Relaxed structures from a DFT study of Be on Ga's site at the Ga core of the Lomer edge dislocation in GaAs (F-43m)

They can include metastable forms and reference structures, such as a clean host or a free molecule. Learned potentials proposed many of the starting structures, and made any amorphous part.

The defect in the dipole's cell (As280BeGa279, charge -1), relaxed in r2SCAN:
560
Lattice="19.9079 -20.1493 -2.0116 19.9108 20.1493 1.9971 0 0 16.0337" pbc="T T T"
As 10.614 -5.254 -0.137
Ga 19.948 -18.004 -0.008
As 22.043 -16.568 -0.008
As 18.072 -16.511 -0.007
Ga 24.428 -12.287 -0.009
Ga 20.435 -12.249 -0.008
Ga 16.538 -12.135 -0.006
Ga 12.627 -11.971 -0.005
As 26.509 -10.887 -0.01
As 18.528 -10.753 -0.007
As 22.451 -10.813 -0.009
As 10.615 -10.665 -0.006
As 14.633 -10.67 -0.008
Ga 8.685 -6.627 -0.015
Ga 12.545 -6.627 -0.017
Ga 16.483 -6.559 -0.007
Ga 20.359 -6.473 -0.009
Ga 24.373 -6.469 -0.01
Ga 28.467 -6.38 -0.011
Ga 32.583 -6.38 -0.012
As 6.736 -5.224 -0.011
As 14.494 -5.224 -0.014
As 18.346 -5.036 -0.009
As 22.314 -5.028 -0.009
As 26.354 -4.976 -0.01
As 34.695 -4.977 -0.012
As 30.525 -4.856 -0.011
Ga 9.399 -1.276 -0.045
Ga 11.831 -1.276 -0.045
Ga 5.562 -0.826 -0.005
Ga 15.668 -0.825 -0.01
Ga 1.545 -0.743 -0.001
Ga 19.687 -0.743 -0.008
Ga 23.725 -0.698 -0.009
Ga 37.325 -0.698 -0.014
Ga 27.817 -0.62 -0.01
Ga 33.234 -0.62 -0.012
Ga 10.615 -4.049 1.94
As 19.554 -19.405 1.997
Ga 18.287 -15.093 1.997
Ga 22.255 -15.144 1.996
As 20.326 -13.673 1.996
As 24.346 -13.742 1.994
As 16.473 -13.515 1.998
Ga 18.523 -9.358 1.997
Ga 22.449 -9.367 1.995
Ga 26.497 -9.397 1.994
Ga 10.615 -9.32 1.998
Ga 14.61 -9.315 1.991
As 8.617 -7.992 1.985
As 12.612 -7.992 1.982
As 16.574 -7.931 1.996
As 20.466 -7.899 1.995
As 24.461 -7.93 1.994
As 28.51 -7.878 1.993
Ga 6.855 -3.868 1.992
Ga 14.376 -3.868 1.99
Ga 18.152 -3.624 1.995
Ga 22.126 -3.596 1.995
Ga 26.219 -3.52 1.994
Ga 34.832 -3.52 1.992
Ga 30.526 -3.361 1.993
As 8.797 -2.514 1.99
As 12.434 -2.515 1.99
As 5.127 -2.217 2.001
As 16.103 -2.217 1.995
As 20.045 -2.15 1.996
As 24.056 -2.119 1.995
As 36.993 -2.118 1.991
As 28.222 -2.024 1.994
As 32.828 -2.024 1.992
Ga 8.181 1.89 1.992
Ga 13.05 1.89 1.989
Ga 4.053 2.093 2.002
Ga 17.179 2.093 1.995
Ga 21.192 2.145 1.996
Ga 25.13 2.207 1.996
Ga 35.922 2.208 1.99
Ga 28.793 2.683 1.993
Ga 32.259 2.683 1.992
As 10.616 3.096 1.998
As 6.241 3.458 2
As 14.99 3.457 1.996
As 19.097 3.581 1.997
As 23.069 3.637 1.997
As 26.77 3.934 1.994
As 34.281 3.934 1.992
As 30.526 4.28 1.993
Ga 8.599 7.712 2.001
Ga 12.635 7.712 1.999
Ga 16.713 7.862 1.998
Ga 20.706 7.9 1.997
Ga 24.603 8.014 1.995
Ga 28.514 8.178 1.994
As 10.617 9.238 2
As 14.631 9.262 1.999
As 18.69 9.335 1.998
As 22.612 9.396 1.995
As 26.507 9.478 1.993
Ga 24.658 13.59 1.994
Ga 16.769 13.68 1.999
Ga 20.782 13.676 1.996
As 18.828 15.122 1.997
As 22.794 15.113 1.995
Ga 19.948 -18.004 4.002
As 22.043 -16.568 4
As 18.071 -16.511 4.001
Ga 24.429 -12.288 3.999
Ga 20.435 -12.25 4.001
Ga 16.536 -12.133 4
Ga 12.628 -11.972 4.002
As 26.51 -10.888 3.998
As 18.528 -10.753 4.001
As 22.451 -10.814 3.999
As 10.615 -10.667 4.002
As 14.631 -10.666 3.997
Ga 8.643 -6.669 4.001
Ga 12.588 -6.669 3.999
Ga 16.491 -6.563 4.002
Ga 20.362 -6.475 4
Ga 24.374 -6.469 3.999
Ga 28.467 -6.38 3.998
Ga 32.583 -6.381 3.997
As 10.615 -5.343 3.985
As 6.731 -5.223 4.003
As 14.5 -5.223 4.001
As 18.351 -5.037 4
As 22.315 -5.028 4
As 26.355 -4.976 3.998
As 34.695 -4.977 3.996
As 30.525 -4.856 3.997
Ga 9.399 -1.252 3.996
Ga 11.832 -1.253 3.996
Ga 5.557 -0.828 4.005
Ga 15.674 -0.828 3.999
Ga 1.542 -0.744 4.008
Ga 19.689 -0.744 4
Ga 23.726 -0.699 4
Ga 37.325 -0.698 3.995
Ga 27.818 -0.62 3.998
Ga 33.233 -0.62 3.996
As 7.752 0.521 4.005
As 13.478 0.521 4.001
As 3.679 0.69 4.008
As 17.552 0.691 4
As 21.585 0.744 4
As 25.622 0.817 4
As 35.43 0.818 3.994
As 29.282 1.344 3.998
As 31.769 1.345 3.997
Ga 10.616 4.622 4.002
Ga 6.401 4.901 4.004
Ga 14.831 4.9 4
Ga 18.886 5.005 4.001
Ga 22.854 5.055 4.001
Ga 26.682 5.309 3.998
Ga 34.37 5.309 3.996
Ga 30.526 5.581 3.997
As 8.581 6.207 4.005
As 12.652 6.207 4.003
As 16.795 6.407 4.002
As 20.814 6.475 4.001
As 24.667 6.633 3.999
As 28.517 6.84 3.997
As 32.535 6.841 3.996
Ga 10.617 10.743 4.005
Ga 14.644 10.752 4.004
Ga 18.692 10.782 4.002
Ga 22.619 10.791 4
Ga 26.531 10.834 3.991
As 16.68 12.218 4.003
As 20.675 12.25 4
As 24.567 12.219 3.998
As 12.631 12.271 4.004
Ga 22.99 16.525 3.999
Ga 19.016 16.554 4.002
As 21.097 18 4
As 19.555 -19.406 6.006
Ga 18.286 -15.091 6.005
Ga 22.255 -15.144 6.005
As 20.326 -13.673 6.005
As 24.346 -13.742 6.004
As 16.471 -13.512 6.006
Ga 18.525 -9.359 6.006
Ga 22.45 -9.368 6.003
Ga 26.498 -9.397 6.003
Ga 10.615 -9.326 6.008
Ga 14.618 -9.326 6.007
As 8.611 -8.007 6.01
As 12.619 -8.006 6.008
As 16.575 -7.932 6.007
As 20.467 -7.9 6.005
As 24.462 -7.931 6.003
As 28.511 -7.878 6.002
Ga 10.615 -4.032 6.01
Ga 6.849 -3.869 6.01
Ga 14.382 -3.869 6.008
Ga 18.155 -3.626 6.005
Ga 22.127 -3.596 6.004
Ga 26.219 -3.52 6.002
Ga 34.832 -3.52 6.001
Ga 30.526 -3.362 6.001
As 8.791 -2.512 6.009
As 12.44 -2.514 6.009
As 5.124 -2.217 6.011
As 16.107 -2.217 6.006
As 20.046 -2.149 6.005
As 24.057 -2.119 6.004
As 36.993 -2.118 5.999
As 28.223 -2.024 6.002
As 32.828 -2.024 6.001
Ga 8.181 1.899 6.011
Ga 13.051 1.899 6.007
Ga 4.052 2.093 6.013
Ga 17.18 2.093 6.005
Ga 21.193 2.146 6.005
Ga 25.13 2.207 6.005
Ga 35.922 2.207 5.999
Ga 28.793 2.683 6.002
Ga 32.259 2.683 6.001
As 10.616 3.099 6.009
As 6.239 3.461 6.011
As 14.993 3.461 6.007
As 19.098 3.581 6.006
As 23.069 3.638 6.006
As 26.77 3.934 6.003
As 34.281 3.934 6
As 30.525 4.28 6.001
Ga 8.599 7.711 6.01
Ga 12.634 7.711 6.008
Ga 16.712 7.86 6.007
Ga 20.707 7.899 6.005
Ga 24.605 8.016 6.002
Ga 28.513 8.177 6.001
As 10.617 9.238 6.009
As 14.631 9.261 6.008
As 18.69 9.334 6.006
As 22.613 9.396 6.004
As 26.51 9.483 5.998
Ga 24.651 13.586 6.003
Ga 16.768 13.679 6.007
Ga 20.779 13.674 6.005
As 18.826 15.121 6.006
As 22.79 15.111 6.004
Ga 19.948 -18.004 8.01
As 22.043 -16.568 8.009
As 18.072 -16.511 8.009
Ga 24.428 -12.287 8.008
Ga 20.435 -12.25 8.009
Ga 16.536 -12.134 8.012
Ga 12.628 -11.972 8.013
As 26.51 -10.888 8.007
As 18.528 -10.753 8.011
As 22.451 -10.813 8.008
As 10.615 -10.667 8.015
As 14.631 -10.667 8.016
Ga 8.643 -6.669 8.019
Ga 12.588 -6.668 8.016
Ga 16.491 -6.564 8.012
Ga 20.362 -6.475 8.009
Ga 24.374 -6.469 8.007
Ga 28.467 -6.38 8.006
Ga 32.583 -6.381 8.005
As 10.615 -5.343 8.034
As 6.731 -5.223 8.017
As 14.5 -5.223 8.015
As 18.351 -5.038 8.01
As 22.315 -5.028 8.009
As 26.355 -4.977 8.007
As 34.695 -4.977 8.005
As 30.525 -4.856 8.006
Ga 9.399 -1.253 8.022
Ga 11.832 -1.253 8.022
Ga 5.557 -0.829 8.018
Ga 15.674 -0.828 8.013
Ga 1.543 -0.744 8.017
Ga 19.689 -0.744 8.01
Ga 23.726 -0.699 8.008
Ga 37.325 -0.698 8.004
Ga 27.818 -0.62 8.007
Ga 33.233 -0.62 8.005
As 7.753 0.521 8.017
As 13.478 0.521 8.013
As 3.679 0.69 8.017
As 17.552 0.691 8.01
As 21.585 0.743 8.009
As 25.622 0.817 8.009
As 35.43 0.817 8.003
As 29.282 1.344 8.006
As 31.769 1.344 8.005
Ga 10.616 4.622 8.016
Ga 6.401 4.9 8.018
Ga 14.831 4.9 8.014
Ga 18.886 5.005 8.01
Ga 22.855 5.057 8.009
Ga 26.682 5.309 8.007
Ga 34.37 5.31 8.004
Ga 30.526 5.582 8.005
As 8.581 6.207 8.014
As 12.652 6.207 8.013
As 16.795 6.407 8.012
As 20.815 6.476 8.01
As 24.669 6.637 8.008
As 28.517 6.841 8.006
As 32.535 6.842 8.005
Ga 10.617 10.743 8.013
Ga 14.644 10.752 8.012
Ga 18.692 10.781 8.011
Ga 22.617 10.79 8.008
Ga 26.523 10.823 8.008
As 16.68 12.218 8.012
As 20.674 12.249 8.01
As 24.566 12.218 8.008
As 12.631 12.271 8.013
Ga 22.987 16.523 8.009
Ga 19.015 16.553 8.011
As 21.096 18 8.009
As 19.555 -19.406 10.014
Ga 18.287 -15.093 10.013
Ga 22.255 -15.144 10.013
As 20.327 -13.673 10.013
As 24.345 -13.741 10.012
As 16.473 -13.516 10.015
Ga 18.523 -9.359 10.015
Ga 22.449 -9.367 10.012
Ga 26.498 -9.397 10.011
Ga 10.615 -9.319 10.018
Ga 14.611 -9.315 10.022
As 8.617 -7.992 10.034
As 12.613 -7.993 10.031
As 16.574 -7.931 10.017
As 20.466 -7.899 10.014
As 24.461 -7.93 10.012
As 28.511 -7.878 10.011
Ga 6.856 -3.869 10.028
Ga 14.376 -3.869 10.026
Ga 18.152 -3.624 10.015
Ga 22.126 -3.596 10.013
Ga 26.219 -3.52 10.011
Ga 34.832 -3.52 10.009
Ga 30.526 -3.361 10.01
As 8.797 -2.514 10.028
As 12.434 -2.515 10.028
As 5.128 -2.218 10.022
As 16.103 -2.217 10.017
As 20.045 -2.15 10.014
As 24.056 -2.119 10.012
As 36.994 -2.119 10.008
As 28.222 -2.024 10.011
As 32.828 -2.024 10.009
Ga 8.183 1.889 10.03
Ga 13.049 1.889 10.025
Ga 4.053 2.092 10.023
Ga 17.179 2.093 10.015
Ga 21.193 2.145 10.013
Ga 25.13 2.207 10.013
Ga 35.922 2.208 10.007
Ga 28.793 2.684 10.01
Ga 32.259 2.683 10.009
As 10.616 3.096 10.02
As 6.242 3.457 10.022
As 14.99 3.457 10.018
As 19.098 3.581 10.014
As 23.069 3.638 10.013
As 26.77 3.934 10.011
As 34.281 3.934 10.008
As 30.526 4.28 10.009
Ga 8.599 7.712 10.018
Ga 12.635 7.712 10.017
Ga 16.713 7.862 10.015
Ga 20.707 7.9 10.014
Ga 24.605 8.016 10.014
Ga 28.513 8.177 10.012
As 10.617 9.238 10.018
As 14.631 9.262 10.016
As 18.691 9.335 10.015
As 22.613 9.396 10.013
As 26.51 9.482 10.017
Ga 24.651 13.586 10.013
Ga 16.768 13.679 10.016
Ga 20.779 13.674 10.015
As 18.826 15.121 10.015
As 22.79 15.111 10.014
Ga 10.616 -4.049 10.082
Ga 19.948 -18.004 12.018
As 22.042 -16.568 12.017
As 18.072 -16.511 12.018
Ga 24.428 -12.287 12.016
Ga 20.435 -12.249 12.017
Ga 16.538 -12.135 12.019
Ga 12.627 -11.971 12.02
As 26.509 -10.887 12.015
As 18.529 -10.753 12.019
As 22.451 -10.813 12.016
As 10.615 -10.665 12.022
As 14.633 -10.67 12.021
Ga 8.687 -6.627 12.033
Ga 12.544 -6.627 12.029
Ga 16.483 -6.559 12.02
Ga 20.359 -6.473 12.018
Ga 24.373 -6.469 12.016
Ga 28.467 -6.38 12.015
Ga 32.583 -6.38 12.014
As 6.736 -5.225 12.031
As 14.494 -5.225 12.029
As 18.347 -5.037 12.019
As 22.314 -5.028 12.017
As 26.355 -4.976 12.015
As 34.695 -4.977 12.013
As 30.525 -4.856 12.014
Ga 5.563 -0.826 12.027
Ga 15.668 -0.825 12.022
Ga 1.545 -0.743 12.025
Ga 19.687 -0.743 12.018
Ga 23.725 -0.698 12.017
Ga 37.326 -0.698 12.012
Ga 27.817 -0.62 12.015
Ga 33.234 -0.62 12.013
As 7.759 0.505 12.032
As 13.471 0.505 12.028
As 3.68 0.688 12.025
As 17.551 0.69 12.018
As 21.584 0.743 12.017
As 25.621 0.817 12.017
As 35.43 0.818 12.011
As 29.281 1.344 12.015
As 31.769 1.344 12.013
Ga 10.616 4.621 12.023
Ga 6.4 4.902 12.024
Ga 14.833 4.902 12.02
Ga 18.886 5.005 12.018
Ga 22.854 5.055 12.017
Ga 26.682 5.309 12.015
Ga 34.37 5.309 12.013
Ga 30.526 5.581 12.014
As 8.581 6.207 12.022
As 12.652 6.207 12.021
As 16.796 6.408 12.02
As 20.815 6.476 12.018
As 24.667 6.633 12.016
As 28.517 6.84 12.016
As 32.535 6.841 12.014
Ga 10.617 10.743 12.022
Ga 14.644 10.752 12.021
Ga 18.693 10.782 12.02
Ga 22.619 10.791 12.017
Ga 26.531 10.834 12.023
As 16.68 12.218 12.02
As 24.568 12.219 12.018
As 12.631 12.271 12.021
As 20.675 12.25 12.019
Ga 22.99 16.524 12.02
Ga 19.017 16.554 12.019
As 21.097 17.999 12.018
Ga 9.399 -1.279 12.064
Ga 11.831 -1.279 12.064
As 10.615 -5.252 12.16
As 19.555 -19.406 14.022
Ga 18.287 -15.093 14.022
Ga 22.255 -15.144 14.021
As 20.326 -13.673 14.022
As 24.345 -13.74 14.02
As 16.473 -13.515 14.023
Ga 18.522 -9.357 14.023
Ga 22.449 -9.366 14.02
Ga 26.497 -9.396 14.019
Ga 10.615 -9.313 14.025
Ga 14.611 -9.318 14.023
As 8.61 -7.997 14.026
As 12.619 -7.996 14.024
As 16.573 -7.931 14.023
As 20.466 -7.899 14.021
As 24.461 -7.93 14.02
As 28.51 -7.878 14.019
Be 10.619 -4.035 14.031
Ga 6.902 -3.843 14.027
Ga 14.332 -3.842 14.024
Ga 18.137 -3.621 14.022
Ga 22.12 -3.595 14.021
Ga 26.217 -3.519 14.019
Ga 34.834 -3.519 14.017
Ga 30.526 -3.36 14.018
As 8.927 -2.646 14.027
As 12.306 -2.645 14.027
As 5.149 -2.219 14.028
As 16.083 -2.217 14.023
As 20.036 -2.151 14.022
As 24.053 -2.119 14.021
As 36.997 -2.119 14.016
As 28.221 -2.024 14.019
As 32.83 -2.024 14.017
Ga 8.176 1.895 14.027
Ga 13.056 1.895 14.024
Ga 4.052 2.093 14.029
Ga 17.181 2.093 14.022
Ga 21.193 2.145 14.021
Ga 25.13 2.207 14.021
Ga 35.922 2.207 14.015
Ga 28.793 2.683 14.019
Ga 32.259 2.683 14.018
As 10.616 3.097 14.026
As 6.238 3.461 14.028
As 14.994 3.461 14.024
As 19.098 3.581 14.023
As 23.069 3.637 14.022
As 26.77 3.934 14.02
As 34.281 3.934 14.017
As 30.526 4.279 14.018
Ga 8.599 7.712 14.026
Ga 12.635 7.712 14.025
Ga 16.713 7.862 14.024
Ga 20.707 7.9 14.022
Ga 24.603 8.014 14.02
Ga 28.514 8.178 14.019
As 10.617 9.239 14.026
As 14.631 9.262 14.025
As 18.691 9.335 14.024
As 22.612 9.397 14.021
As 26.507 9.478 14.022
Ga 24.658 13.59 14.021
Ga 16.769 13.68 14.024
Ga 20.782 13.676 14.024
As 18.828 15.122 14.023
As 22.794 15.112 14.024
As 7.758 0.506 16.024
As 13.472 0.506 16.02
As 3.68 0.689 16.033
As 17.551 0.689 16.026
As 21.584 0.743 16.025
As 25.621 0.817 16.025
As 35.43 0.818 16.02
As 29.281 1.344 16.023
As 31.769 1.344 16.022
Ga 10.616 4.622 16.028
Ga 6.4 4.903 16.031
Ga 14.833 4.902 16.028
Ga 18.886 5.005 16.027
Ga 22.854 5.055 16.026
Ga 26.682 5.309 16.024
Ga 34.37 5.309 16.021
Ga 30.526 5.581 16.022
As 8.581 6.207 16.03
As 12.652 6.207 16.029
As 16.796 6.408 16.028
As 20.815 6.476 16.027
As 24.667 6.634 16.024
As 28.517 6.841 16.023
As 32.535 6.841 16.021
Ga 10.617 10.743 16.03
Ga 14.644 10.753 16.029
Ga 18.692 10.782 16.028
Ga 22.619 10.792 16.025
Ga 26.529 10.83 16.024
As 16.68 12.219 16.028
As 20.675 12.25 16.027
As 24.568 12.219 16.024
As 12.631 12.271 16.029
Ga 23.006 16.528 16.026
Ga 19.022 16.555 16.027
As 21.106 17.998 16.026
